Formula	Space group	System	Method	Work function [eV]
N2TiZr (11-20) surface	P-6m2	7.6 Å film	DFT (PBE)	3.5